LaCoNiSi2 [I-4m2]; r2SCAN; density of states at the Fermi level: 0.45 per eV per atom
tetragonal Cr$_9$CoB$_6$ [I4/m, #87]; r2SCAN; density of states at the Fermi level: 0.54 per eV per atom
tetragonal Y$_2$ScZn$_3$ [P4/mmm, #123]; r2SCAN; density of states at the Fermi level: 0.89 per eV per atom
Gd4C2Cl3 [Pnma]; r2SCAN; density of states at the Fermi level: 0.21 per eV per atom
Au6Zn8Sn [R-3]; r2SCAN; density of states at the Fermi level: 0.24 per eV per atom
tetragonal TiTe [I4$_1$md, #109]; r2SCAN; density of states at the Fermi level: 0.16 per eV per atom
orthorhombic ordered Ga$_{0.1875}$Al$_{0.8125}$ [Amm2, #38]; r2SCAN; density of states at the Fermi level: 0.38 per eV per atom
Zr2IrAl3 [P63/mmc]; r2SCAN; density of states at the Fermi level: 0.53 per eV per atom
monoclinic Y$_2$Mn$_4$Co$_3$C$_3$ [C2/c, #15]; r2SCAN; density of states at the Fermi level: 0.39 per eV per atom
rhombohedral SrCa$_2$Pd$_8$Pt [R$\bar{3}$m, #166]; r2SCAN; density of states at the Fermi level: 0.67 per eV per atom
rhombohedral AgBi$_2$PdO$_6$ [R3, #146]; r2SCAN; density of states at the Fermi level: 0.20 per eV per atom
orthorhombic TiPt$_2$Cu [Pmmn, #59]; r2SCAN; density of states at the Fermi level: 0.42 per eV per atom
Zr2Ni3P3 [Pnma]; r2SCAN; density of states at the Fermi level: 0.47 per eV per atom
Ca2Cu3Si5 [Ibam]; r2SCAN; density of states at the Fermi level: 0.22 per eV per atom
triclinic Y$_5$Cu$_3$ [P$\bar{1}$, #2]; r2SCAN; density of states at the Fermi level: 0.99 per eV per atom
tetragonal Ta$_4$NbMn [P4/mmm, #123]; r2SCAN; density of states at the Fermi level: 0.82 per eV per atom
orthorhombic HfPSe [Immm, #71]; r2SCAN; density of states at the Fermi level: 0.14 per eV per atom
rhombohedral CuZn$_2$GaSe$_4$ [R3m, #160]; r2SCAN; density of states at the Fermi level: 0.25 per eV per atom
cubic KNa$_4$Ag$_3$F$_{12}$ [Im$\bar{3}$, #204]; r2SCAN; density of states at the Fermi level: 0.76 per eV per atom
tetragonal CaPdGaGe$_2$ [I$\bar{4}$m2, #119]; r2SCAN; density of states at the Fermi level: 0.26 per eV per atom
orthorhombic In$_4$GeS$_3$ [Pmmn, #59]; r2SCAN+rVV10; density of states at the Fermi level: 0.20 per eV per atom
orthorhombic YZnAl [Pnma, #62]; r2SCAN; density of states at the Fermi level: 0.44 per eV per atom
tetragonal Ni$_5$Ga$_2$Sn [I4/mmm, #139]; r2SCAN; density of states at the Fermi level: 0.47 per eV per atom
orthorhombic Sr$_2$Rh$_5$As$_4$ [Fmmm, #69]; r2SCAN; density of states at the Fermi level: 0.48 per eV per atom